the capture of a free electron by vapor-phase GaBr3(C2H4) with dissociation to GaBr3⁻ + C2H4 was studied in CCSD(T)//ωB97X-D3(BJ) (remark: not checked against measurements), where its thermochemical threshold energy at 0 K equals -1.61 eV.
e + AlCl2Br → Cl + AlClBr+ + 2e (dissociative ionization, gas phase) was studied in B2GP-PLYP-D3(BJ)//ωB97X-D3(BJ) (remark: not checked against measurements), where its thermochemical threshold energy at 0 K equals 12.51 eV.
Within PBE0-D3(BJ)//ωB97X-D3(BJ), the gas-phase ion-pair formation e⁻ + Ti(NHMe)(OMe)3 → Ti(NHMe)(OMe)2⁺ + OCH3⁻ + e⁻ (remark: not checked against measurements) is found to have a thermochemical threshold energy at 0 K of 8.83 eV.
e + WCl5(AsH3) → Cl + WCl4(AsH3)+ + 2e (dissociative ionization, gas phase) was studied in B2GP-PLYP-D3(BJ)//ωB97X-D3(BJ) (remark: not checked against measurements), where its thermochemical threshold energy at 0 K equals 10.36 eV.
Within PBE0-D3(BJ)//ωB97X-D3(BJ), the gas-phase ion-pair formation e⁻ + ZrHCl3 → ZrHCl2⁺ + Cl⁻ + e⁻ (remark: not checked against measurements) is found to have a thermochemical threshold energy at 0 K of 9.14 eV.
Within B2GP-PLYP-D3(BJ)//ωB97X-D3(BJ), the gas-phase dissociative ionization e⁻ + WF5(NEt2) → WF5⁺ + NEt2 + 2 e⁻ (remark: not checked against measurements) is found to have a thermochemical threshold energy at 0 K of 12.39 eV.
the gas-phase dissociative electron attachment e⁻ + MgEtCl → MgEt⁻ + Cl was studied in r2SCAN-D4//ωB97X-D3(BJ) (remark: not checked against measurements), where its thermochemical threshold energy at 0 K equals 4.06 eV.
Within r2SCAN-D4//ωB97X-D3(BJ), the gas-phase dissociative ionization e⁻ + InMe(Me-amd) → In(Me-amd)⁺ + CH3 + 2 e⁻ (Me-amd: N,N'-dimethylacetamidinato) (remark: not checked against measurements) is found to have a thermochemical threshold energy at 0 K of 7.75 eV.